Calculated properties

- pristine GaAs(110), O atom (in H2O; bonded to 2 H, and to Ga of the surface; donating an H bond to O) of reacted H2O2 (split into H2O (on Ga) and O (on As and Ga)), at a coverage of 0.74/nm²: r2SCAN+rVV10 (remark: other products may be lower) O-H bond length (min) 0.96 Å, d_max(O–H) 1.01 Å, length of the O-Ga bond to the substrate 2.10 Å, H···acceptor distance of the hydrogen bond donated to O 1.66 Å, height relative to the topmost heavy atom of the surface before adsorption 1.0 Å